{"formula": "fluorinated α-Al₂O₃(0001) with 15.3 F/nm²", "case": "ligand transfer F* + HCl → Cl* + HF, which hands Cl to a top Al atom (originally bonded to 3 O and 3 F), surface unit cell of 1.37 nm²", "xc": "r2SCAN+rVV10", "r(Cl-Al) at the TS, bond formed [Å]": 2.30, "r(H-F) at the TS, bond formed [Å]": 0.96, "H-Cl separation at the saddle point (bond broken in the reaction) [Å]": 1.73, "F-Al separation at the saddle point (bond broken in the reaction) [Å]": 3.06, "lower bound on the imaginary frequency of the transition state [cm^-1]": 144}